DFT results

An In atom (bonded to 6 O at 2.05 to 2.32 Å) in amorphous InGaO_x (In/Ga = 2/1) (defect-free, quenched sample 5) was studied in r2SCAN with semicore states (remark: such values missed their lab check, which had only other elements; a learned potential made the glass), where its nuclear quadrupole interaction constant C_Q(¹¹⁵In) equals -277 MHz.
Within r2SCAN with semicore states, an In atom (bonded to 5 O at 2.08 to 2.22 Å) in amorphous In-Ga-Zn oxide (In:Ga:Zn = 5:1:3) (defect-free, quenched sample 6) (remark: such values missed their lab check, which had only other elements; a learned potential made the glass) is found to have a nuclear quadrupole interaction constant C_Q(¹¹⁵In) of 121 MHz.
An In atom (bonded to 5 O at 2.05 to 2.27 Å) in amorphous In-Ga-Zn oxide (In:Ga:Zn = 10:1:1) (defect-free, quenched sample 5) was studied in LAK on r2SCAN geometries (remark: such values missed their lab check, which had only other elements; a learned potential made the glass), where its nuclear quadrupole interaction constant C_Q(¹¹⁵In) equals -168 MHz.
Within LAK on r2SCAN geometries, an In atom (bonded to 5 O and 1 H; to 5 O without the defect; 2.07 Å from the defect) at an O vacancy holding two H (charge 0; as two H on metals; the missing O was bonded to 3 In and 1 Zn; nearest metals Zn at 1.9 Å, In at 2.1 Å, In at 2.2 Å, In at 2.8 Å and In at 3.0 Å) in amorphous In-Zn oxide (In:Zn = 1:1) (remark: such values missed their lab check, which had only other elements; a learned potential made the glass) is found to have a nuclear quadrupole interaction constant C_Q(¹¹⁵In) of -121 MHz.
An In atom (bonded to 6 O; 3.63 Å from the defect) at two interstitial H from a split H2 (charge 0; as one H on metal and a hydroxyl; the metals nearest to either H are Zn at 1.6 Å, Zn at 2.4 Å, Zn at 2.4 Å, Zn at 2.5 Å and In at 2.6 Å) in amorphous InZnO_x (In/Zn = 1/2) was studied in HSE06 on r2SCAN geometries (remark: such values missed their lab check, which had only other elements; a learned potential made the glass), where its nuclear quadrupole interaction constant C_Q(¹¹⁵In) equals 213 MHz.
An In atom (bonded to 5 O at 2.09 to 2.20 Å) in amorphous InZnO_x (In/Zn = 5/1) (defect-free, quenched sample 5) was studied in LAK on r2SCAN geometries (remark: such values missed their lab check, which had only other elements; a learned potential made the glass), where its nuclear quadrupole interaction constant C_Q(¹¹⁵In) equals 100 MHz.
Within r2SCAN with semicore states, an In atom (bonded to 6 O at 2.07 to 2.35 Å) (the lower in coupling of 2 such) in In-Ga-Zn oxide (amorphous, 3:1:1 metal atomic ratio) (defect-free, quenched sample 7) (remark: such values missed their lab check, which had only other elements; a learned potential made the glass) is found to have a nuclear quadrupole interaction constant C_Q(¹¹⁵In) of -151 MHz.
An In atom (neighbours O at 2.14, 2.14, 2.16, 2.18 and 2.34 Å; H at 2.04 Å; nearest metal In at 3.14 Å; 2.04 Å from the defect) at an O vacancy holding one H (charge +1; as H on metal; the missing O was bonded to 4 In; nearest metals In at 2.2 Å, In at 2.3 Å, In at 2.3 Å, In at 2.6 Å and In at 3.9 Å) in amorphous-phase In2O3 was studied in LAK on r2SCAN geometries (remark: such values missed their lab check, which had only other elements; a learned potential made the glass), where its nuclear quadrupole interaction constant C_Q(¹¹⁵In) equals 109 MHz and its quadrupolar asymmetry parameter η_Q equals 0.72.